Simulation summary

r²SCAN predicts that the complex formed by tin incorporated on the hafnium sublattice and tantalum incorporated on the hafnium sublattice in monoclinic HfO$_2$ (charge +1, atom: O with 1 Sn at 2.07 Å, 1 Ta at 2.07 Å and 1 Hf at 2.10 Å, 2.1 Å from the defect) has a ground-state q$_{Bader}$(O) of -1.26 e and a shift in the QTAIM atomic charge of O from its value in the defect-free crystal of 0.03 e.
ωB97M-V/SMD//B3LYP-D4 predicts that the aqueous oxidation of the Si-Ge bond of Si(OH)F2-GeH3 (a cluster model of SiGe) by H2O2 (3 further explicit waters, etchant at 1 mol/L, multistep oxidation) (remark: this method missed its lab check) has a relative electronic energy of the pre-reactive complex (separated reactants set to zero) of -36.1 kJ mol⁻¹, a ΔE$_{el}$(separated reactants → TS1, Si–O formation + H transfer) of -10.6 kJ mol⁻¹, a ΔE$_{elec}$ of the intermediate (adduct) vs. separated reactants of -18.8 kJ mol⁻¹, a ZPE-uncorrected electronic energy of TS2 relative to separated reactants, Ge-O forming, Si-Ge and O-O breaking plus H transfer of 9.3 kJ mol⁻¹ and an electronic energy of the post-reaction complex with respect to the separated reactants of -514.1 kJ mol⁻¹.
HSE predicts that the complex formed by fluorine incorporated on the nitrogen sublattice and scandium incorporated on the gallium sublattice in wurtzite GaN (P6$_3$mc) (most stable geometry for each charge state) (remark: not checked against measurements) has a lowest principal elastic dipole moment at charge 0 (positive sign: defect expands the lattice) of 9.3 eV, a P$_2$ (q = 0), elastic dipole tensor eigenvalue with P$_1$ ≤ P$_2$ ≤ P$_3$ (positive for expansion) of 11.1 eV and an elastic dipole tensor, max. principal value (q = 0, > 0 for expansion) of 15.9 eV.
G0W0@ωB97X-D3(BJ)//ωB97X-D3(BJ) predicts that gaseous InCl(NEtMe) (name: chloro(ethylmethylamido)indium) (remark: not checked against measurements) has an ionisation energy of occupied level 13, counted from the highest, degenerate levels grouped of 14.9 eV, an ionisation energy of occupied level 14, counted from the highest, degenerate levels grouped of 15.3 eV, an ionisation energy of occupied level 15, counted from the highest, degenerate levels grouped of 15.8 eV, an ionisation energy of occupied level 16, counted from the highest, degenerate levels grouped of 16.2 eV, an ionisation energy of occupied level 17, counted from the highest, degenerate levels grouped of 16.3 eV and an ionisation energy of occupied level 18, counted from the highest, degenerate levels grouped of 16.9 eV.